Calculations on a Pb(Si) center (site 2 of 4) in RuSi4P4 [P1] (substituted fraction x = 1/16) with r²SCAN yield a substitution energy of 1.7 eV. Calculations on a Ca(Mg) center in dimagnesium tricarbide [C2/m] (substituted fraction x = 1/24) with PBEsol (remark: doubtful: the cell isn't fully relaxed) yield a substitution energy of -0.7 eV. With HSE06, we obtain for a Sn(Ga) center (site 5 of 6) in Ga6In2P7As [R3m] (substituted fraction x = 1/18) (remark: doubtful: it includes the strain energy of another functional's geometry) a substitution energy of 2.0 eV. Calculations on a Ca(Sr) center (16-fold site) in Pd5Sr2P2 [P4/mmm] (substituted fraction x = 1/8) with HSE06 yield a substitution energy of -0.3 eV. Calculations on Pd substituting for Cu in NbWMoCu [F-43m] (1 in 8) with PBEsol yield a substitution energy of -0.6 eV. Calculations on a Hf(Y) center in Ni3AgY2Ge4 [C222] (substituted fraction x = 1/6) with SevenNet-l3i5 (machine-learned potential) yield a substitution energy of 1.3 eV. With r²SCAN+D3(BJ)-ATM, we obtain for an Au(Zn) center (site 2 of 2) in Ta2Zn3O8 [C2/c] (substituted fraction x = 1/6) (remark: doubtful: it includes the strain energy of another functional's geometry) a substitution energy of 5.1 eV. Calculations on Sn substituting for Ge in Sc3ZnAl3Ge2 [P31m] (1 in 6) with LDA (remark: doubtful: it includes the strain energy of another functional's geometry) yield a substitution energy of 0.8 eV. With AM05, we obtain for an As(Si) center (next to 3 Ru, 4 Sc and 2 Ti) in Ru3TiSc2Si3 [Cm] (substituted fraction x = 1/9) (remark: doubtful: it includes the strain energy of another functional's geometry) a substitution energy of -0.2 eV. Calculations on a Hf(Ti) center (site 1 of 2) in Ti4SrO8 [R-3m] (substituted fraction x = 1/8) with r²SCAN (remark: doubtful) yield a substitution energy of -0.4 eV. Calculations on a Ta(Mo) center in MoAl2O6 [P42/mnm] (substituted fraction x = 1/4) with PBEsol yield a substitution energy of -1.7 eV. With r²SCAN+SOC, we obtain for a Sn(Al) center in AlZn2Ag4 [Cmmm] (substituted fraction x = 1/4) (remark: doubtful) a substitution energy of 0.5 eV.